First-principles data

We ran SevenNet-0+D3(BJ) (machine-learned potential) on ordered Hf$_{0.5}$Zr$_{0.5}$O$_2$ in P$\bar{4}$m2, tetragonal ((001) in-plane biaxial strain of +0.5%) and found that its cell volume per atom is 11.3 Å³/atom.

When Ga$_3$AsSb$_2$ in P3m1, trigonal ((0001) in-plane biaxial strain of +2%) is calculated with CHGNet 0.3.0 (machine-learned potential), the cell volume per atom is 28.2 Å³/atom.